First-principles data

Calculations on orthorhombic Na2SiAs2 (space group Ibam) with DD-r²SCANH with spin-orbit coupling yield an excess of the least direct gap over the band gap by DD-r2SCANH of 0.31 eV.
With DD-r²SCANH, we obtain for K4MgCl6 (space group R-3c) an excess of the least direct gap over the band gap by DD-r2SCANH of 0.04 eV.
With DD-r²SCANH with spin-orbit coupling, we obtain for orthorhombic Ti2NbO2N3 (space group Cmcm) an excess of the least direct gap over the band gap by DD-r2SCANH of 0.00 eV.
With DD-r²SCANH with spin-orbit coupling, we obtain for orthorhombic LuSI (space group Pmmn) an excess of the least direct gap over the band gap by DD-r2SCANH of 0.00 eV.
With DD-r²SCANH with spin-orbit coupling, we obtain for CsZr2(PO4)3 (space group R-3c) an excess of the least direct gap over the band gap by DD-r2SCANH of 0.00 eV.
Calculations on orthorhombic Pb2Ta2O7 (space group Ima2) with DD-r²SCANH with spin-orbit coupling yield an excess of the least direct gap over the band gap by DD-r2SCANH of 0.00 eV.
With DD-r²SCANH with spin-orbit coupling, we obtain for 6R-PbI2 an excess of the least direct gap over the band gap by DD-r2SCANH of 0.00 eV.
Calculations on beta-TeO3 with DD-r²SCANH with spin-orbit coupling yield an excess of the least direct gap over the band gap by DD-r2SCANH of 0.02 eV.
With DD-r²SCANH with spin-orbit coupling, we obtain for K2AgAs (space group Cmcm) an excess of the least direct gap over the band gap by DD-r2SCANH of 0.14 eV.
With DD-r²SCANH with spin-orbit coupling, we obtain for LiSb(CO3)2 (space group R-3) an excess of the least direct gap over the band gap by DD-r2SCANH of 0.13 eV.
With DD-r²SCANH with spin-orbit coupling, we obtain for orthorhombic SnClF (space group Pnma) an excess of the least direct gap over the band gap by DD-r2SCANH of 0.03 eV.
Calculations on rhombohedral BeTiO3 (space group R3c) with DD-r²SCANH yield an excess of the least direct gap over the band gap by DD-r2SCANH of 0.08 eV.
Calculations on orthorhombic AcI3 (space group Cmcm) with DD-r²SCANH with spin-orbit coupling yield an excess of the least direct gap over the band gap by DD-r2SCANH of 0.39 eV.
With DD-r²SCANH with spin-orbit coupling, we obtain for cubic BaSrYSbO6 (space group F-43m) an excess of the least direct gap over the band gap by DD-r2SCANH of 0.00 eV.
With DD-r²SCANH with spin-orbit coupling, we obtain for ZrSnO3 (space group R3m) an excess of the least direct gap over the band gap by DD-r2SCANH of 0.00 eV.
With DD-r²SCANH with spin-orbit coupling, we obtain for CsBiMo2O8 (space group P-3m1) an excess of the least direct gap over the band gap by DD-r2SCANH of 0.00 eV.